| Formula | Space group | System | Functional | Remark | Result |
|---|---|---|---|---|---|
| zircon (ZrSiO4) | - | P_Si-F_O complex, charge +1, spin 1/2, about Cs symmetry, nucleus: Zr with 7 O at 2.11 to 2.27 Å and 1 F at 2.23 Å, 3.53 Å from the atom with the most spin | r²SCAN on HSE06 geometries | this charge is never the stable one; the isotropic part lacks core polarization; in a test radical the isotropic part was over 25% off the all-electron value | anisotropic component (A∥ − A_iso)/2 of the ⁹¹Zr hyperfine tensor -1.92 MHz |
| Ru(0001), with a quarter layer of O in hcp hollows (2×2) | - | C atom (bonded to 3 H and N; C-N 1.47 Å; one of 3 alike) of intact adsorbed SiH2(NMe2)2, coverage 0.99 per nm² | PBEsol ΔSCF on r²SCAN+rVV10 geometries | its lab check passed, but had no case like this; at best metastable, as a reacted form is lower; a bond of the surface opens | C 1s binding energy (referenced to the Fermi level, calibrated to one measured line) 284.75 eV |
| tantalum nitride Ta4N5 | I4/m | oxygen trapped by the tantalum vacancy, V_Ta-trapped O, 3 Ta/1 N coordination, host N relaxed away from lattice sites, V_Ta formation counted, O delivered by H2O with H2 evolved, pure Ta reference | DFT (r2SCAN) | not checked against measurements | solution energy E_sol excluding zero-point energy 4.33 eV; heat of solution with zero-point correction 4.11 eV |
| (-111) facet of monoclinic HfO2 hydroxylated to 2.3 terminal and 2.3 bridging OH sites per nm² | - | band of the O-H stretch of OH bonded to Mo (one mode per cell) at the reacting site after the step O-MoO2Cl* + H2O → O-MoO2(OH)* + HCl (earlier: MoO2Cl2 binds at O-H and loses Cl as HCl), A_cell = 1.3 nm² | DFT (PBEsol) | not checked against measurements; the product may have lower forms | IR intensity per cell with the field normal to the surface 120 km/mol |
| amorphous Ga2O3 | - | O atom (bonded to 3 Ga; 2.81 Å from the defect) at an O vacancy holding one H (charge -1; as H on metal; the missing O was bonded to 3 Ga; nearest metals Ga at 1.9 Å, Ga at 1.9 Å, Ga at 2.0 Å, Ga at 2.6 Å and Ga at 3.2 Å) | HSE06 on r²SCAN geometries | such values missed their lab check; a learned potential made the glass; metals trap two of the electrons | ¹⁷O quadrupole coupling constant (C_Q) 5.29 MHz |
| polar orthorhombic (Pca21) ZrO2 with Al on 12.5% of the cation sites and compensating vacancies on 3.12% of the O sites | - | ε_biax = +2%, (001) film, one Zr28Al4O62 SQS, monodomain, axes: 1 long, 3 along P (P = 0 in fluorite) | DFT (PBEsol) | not checked against measurements; the polar phase is strongly distorted; a more distorted form of the stress-free polar phase is lower | stiffness coefficient C44 65 GPa; stiffness coefficient C55 18 GPa; stiffness coefficient C66 53 GPa |
| amorphous In-Ga-Zn oxide (In:Ga:Zn = 3:2:1) | - | O atom (bonded to 1 In and 2 Ga; 2.86 Å from the defect) at an O vacancy (charge +2; the missing O was bonded to 2 In, 1 Ga and 1 Zn; nearest metals In at 2.5 Å, Zn at 2.5 Å, In at 2.6 Å, Ga at 3.1 Å and Ga at 3.1 Å) | DFT (r2SCAN) | not checked against measurements; a learned potential made the glass; without the cell's charged background, about 0.2 eV higher per unit of positive charge; with the core hole its sign may differ | O 1s binding energy shift without final-state effects, relative to the O average in the defect-free film 0.23 eV; ΔEB(O 1s, initial state) with respect to the same site in the defect-free cell -0.09 eV |
| water-induced Si–O bond scission in aqueous Si(OSiH3)(OH)2-OSiH3 (a molecular model of SiO2) | - | A-type (associative) path, +1 explicit H2O, neat water | LC-ωPBE-D3(BJ)/SMD//B3LYP-D4 | this method missed its lab check | free energy of activation ΔG_act (25 °C, max. rise from reactants or any prior minimum) 111.4 kJ mol⁻¹; decadic logarithm of the Eyring–Polanyi rate per bond in s⁻¹ at 25 °C in neat water -6.7 |
| a shorted capacitor of polar (Pca21) HfO2 (001) between W(110) electrodes | - | 10 cation planes thick, bcc W strained to fit the film, abrupt single-domain model, polarization counted from cubic fluorite | PBEsol on r²SCAN+rVV10 geometries | the same calculation in HSE06 missed its lab check | conduction-band offset from the electrode Fermi level (P away from the interface) 1.59 eV; EC − EF at the interface that the polarisation points towards 2.04 eV; hole Schottky barrier height with polarization pointing away from the interface 2.80 eV; hole barrier Φh at the interface with positive bound polarization charge 2.36 eV |
| interstitial fluorine at the coincidence interface of B20-structure CoSi(001) and Ti(0001) | - | solute coverage 1 atom per 1.15 nm², 6:15 coincidence cell, 0° rotation, Ti strained 3.4% and -0.5% | DFT (r2SCAN) | not checked against measurements; an idealized interface, with no sites tried inside the Ti; the partner has distorted; r2SCAN probably overstates its magnetism; a lower, rearranged form isn't counted; may not be fully relaxed; the host has moments that may be an artifact; the interface was relaxed in a higher electronic state | minimum segregation energy over all sites, referenced to an interstitial site in bulk CoSi (negative = attractive) -6.35 eV |
| titanium aluminum nitride Ti2AlN | P6_3/mmc | MAX phase, shear on the (0001) plane in the [1-100] direction, all other stress components relaxed | DFT (r2SCAN) | - | strain normal to the shear plane at 13.1% shear strain 1.6 %; strain normal to the shear plane at 13.6% shear strain 1.7 %; strain normal to the shear plane at 14% shear strain 1.8 % |
| pristine m-ZrO2(-111) surface | - | band of the skeletal bend at N bonded to two C and two Zr (mixed with the rock of CH3 bonded to N; the higher in wavenumber of 2 such; one mode per cell) at the reacting site after the step SiMe3(NMe2) → SiMe3* + NMe2*, A_cell = 1.3 nm² | DFT (PBEsol) | not checked against measurements; the product may have lower forms; rough, from few k-points | per-cell infrared absorption intensity summed over x and y in the surface plane 0.2 km/mol |
| gaseous MoH(SiH3)2Cp(CO)2 | - | - | ωB97X-D3(BJ) | - | μ_tot 4.49 D |
| dinickel silicide | Pnma | chromium diffusion via vacancies, Ni-substitutional, in a pair with V_Ni, axes chosen so that c > a > b | optB86b-vdW on r²SCAN geometries | - | local magnetic moment on Cr in the transition state 1.50 μB |
| a-In-Ga-O (cation ratio In:Ga = 1:5) | - | O atom (neighbours Ga at 1.85 Å (which has 4 O), Ga at 1.93 Å (5 O), Ga at 1.96 Å (5 O)), melt-quench model no. 1, without defects, 1 eV smearing, energy calibration from the experimental ZnO peak position | r²SCAN with half a core hole | such values missed their lab check; a learned potential made the glass | photon energy at which the O K-edge absorption cross section first reaches 0.25 Mb 532.85 eV; O K-edge XAS centroid (528–548 eV) 539.51 eV; O K-edge XANES peak energy (peak 1 of 3) 534.6 eV; O K-edge photoabsorption peak location (no. 2 of 3) 541.9 eV; O K-edge XAS peak energy E_peak (3rd of 3) 544.1 eV |
| O interstitial near the m-HfO2(001)/a-SiO2 interface | - | 6.3 Å into the monoclinic HfO2 from interface 1, bonded to 3 Hf + 1 O at charge +2, bonded to 3 Hf at charge -2, Fermi level at the VBM of monoclinic HfO2, against O2 molecules | HISS | one site in one model; not checked against measurements | formation energy (q = +2) -2.15 eV; formation energy (q = 0) 1.83 eV; formation energy (q = -1) 5.04 eV |
| a bilayer of SnSSe (S-Sn-Se from the bottom) on ZrSe2 in AbC AbC stacking | - | sites lettered from the bottom, anions in capitals, strained to a common lattice | r²SCAN+rVV10 | not checked against measurements | valence band maximum at the Γ point with respect to the top-surface vacuum level -5.700 eV; VBM weight on layer 1 from the bottom 100 %; VBM weight on layer 2 from the bottom 0.00 %; E_CBM at M w.r.t. the vacuum above the top surface -5.161 eV; CBM weight on layer 1 from the bottom 31 %; CBM weight on layer 2 from the bottom 69 % |
| a shorted capacitor of polar (Pca21) Hf0.5Zr0.5O2 (001) between W(110) electrodes | - | 8 cation planes thick, ordered alloy, bcc W strained to fit the film, single domain, polarization counted from cubic fluorite, with Ge in place of all the outermost cations at its top interface, polarized away from the top interface | r²SCAN+rVV10 | the same calculation in HSE06 missed its lab check; an interface reacted | conduction-band offset from the electrode Fermi level (P away from the interface) 2.72 eV; EC − EF at the interface that the polarisation points towards 2.05 eV; hole Schottky barrier height with polarization pointing away from the interface 1.93 eV; hole barrier Φh at the interface with positive bound polarization charge 2.59 eV |
| magnesia | - | Cd_Mg defect, charge 0, atom: O with 5 Mg at 2.01 to 2.13 Å and 1 Cd at 2.23 Å, 2.2 Å from the defect | HSE06 ΔSCF on r²SCAN geometries | such values missed their lab check | EB(O 1s) − EB(O 1s, perfect crystal) -0.10 eV |
| F-terminated Si(100)-(2×1) (one F per dimer atom) | - | C atom (bonded to 3 H and N; one of 8 alike) of intact adsorbed Ti(NMe2)4, adsorbate coverage of 0.85 per nm² | HSE06 ΔSCF on r²SCAN+rVV10 geometries | not checked against measurements; partly dissociated, with a bond stretched by over 18%; at best metastable, as a reacted form is lower | C 1s core-level shift vs. C bonded to 3 H and N in gas-phase Ti(NMe2)4, averaged over 8 such atoms 0.94 eV |
| a-Al2O3 functionalized with OH at 7.2 groups/nm² | - | N atom (bonded to 2 C and Zr; one of 3 alike) of intact adsorbed Zr(NEtMe)4, adsorbate coverage of 0.45 per nm² | r²SCAN ΔSCF on r²SCAN+rVV10 geometries | its lab check passed, but had no case like this; one small patch, and a learned potential made the glass; the surface is metastable, as it has a lower form; at best metastable, as a reacted form is lower; a bond of the surface opens | BE(N 1s) relative to E_vac of the surface prior to adsorption (single-line experimental calibration) 402.90 eV |
| wurtzite GaN with Gd on 33.3% of the cation sites | - | (0001) film at +1% biaxial strain, one quasi-random Ga32Gd16N48 cell, uniform polarization reversal through the layered hexagonal structure | DFT (PBEsol) | not checked against measurements | energy barrier for polarization reversal 293.8 meV per formula unit; energy of the switched state referenced to the as-built state, dopants staying on the same sites 0.3 meV per formula unit |
| 4H-SiC | P63mc | Sc on Si's site next to vanadium (V, which isn't a vacancy) on Si's site, 4H polytype, charge -1, spin 1/2, on the quasi-cubic site of Si and the quasi-cubic site of Si, about C1 symmetry, nucleus: Si with 4 C at 1.83 to 1.91 Å, 3.09 Å from the atom with the most spin | DD-PBE0 on HSE06 geometries | the isotropic part lacks core polarization | A_iso(²⁹Si) -35.8 MHz; ²⁹Si anisotropic hyperfine parameter b (with A∥ = a + 2b) -1.71 MHz |
| ordered GeSe0.75S0.25 | P-1 | Sn_Se defect, atomically ordered alloy, substitution at the 2i Wyckoff site, 3 neighbouring Ge atoms, average site–Ge distance 2.57 Å | G0W0@r²SCAN + r²SCAN+rVV10 relaxation energies | a charge may not be stable; not converged with the cell's size; not checked against measurements | (4+/2+) level relative to the valence band maximum 0.25 eV |